{"compound": "amorphous indium zinc oxide (In:Zn = 5:1 in atomic ratio) with interstitial hydrogen", "system": "174-atom sample no. 5", "method": "r2SCAN + transition-state theory", "remark": "a learned potential made the glass; not checked against measurements", "proton/deuteron diffusivity ratio (200 °C)": 2.0}